Crystal & Symmetry & System & Theory & Volume [Å³/atom] \\
\hline
SbRh3 & Pm-3m, cubic & -1.2% (001) biaxial strain & SCAN & 14.8 \\
Pb2SnS3 & Immm, orthorhombic & +1% (010) biaxial strain & HSE06 & 26.4 \\